Computed values

[optB86b-vdW+SOC] Lu₂TeH₄ (#166): harmonic average of the effective mass of holes over crystal directions = 0.104 m_0